First-principles data

monoclinic CoWMo6 (C2/m, No. 12); LDA (remark: not the ground state; doubtful: it includes the strain energy of another functional's geometry); energy of mixing from WMo3 and CoMo3 in the Immm structure: 14.55 meV/atom